Simulation summary

When a tungsten interstitial in triclinic ordered Hf₀.₅Zr₀.₅O₂ [P1̄, No. 2] (atomically ordered alloy) is calculated with HSE06, the shortest W–O separation, defect charge +6 is 1.86 angstrom, the shortest W–O separation, defect charge +5 is 1.90 angstrom, the shortest W–O separation, defect charge +4 is 1.95 angstrom, the shortest W–O separation, defect charge +3 is 2.04 angstrom, the shortest W–O separation, defect charge +2 is 2.04 angstrom and the shortest W–O separation, defect charge +1 is 2.09 angstrom.
When lead-site tungsten in rhombohedral PZT 50/50 [R3m, No. 160] (lattice site of multiplicity 3 and Wyckoff letter a, bonded to 9 O, bond lengths averaging 2.77 Å) is calculated with DD-RSH-CAM, the shortest W–O separation, defect charge 0 is 2.05 angstrom, the W displacement from the ideal lattice site, charge state 0 is 1.19 angstrom, the shortest W–O separation, defect charge -3 is 2.09 angstrom, the W displacement from the ideal lattice site, charge state -3 is 1.42 angstrom, the shortest W–O separation, defect charge -4 is 2.09 angstrom and the W displacement from the ideal lattice site, charge state -4 is 1.50 angstrom.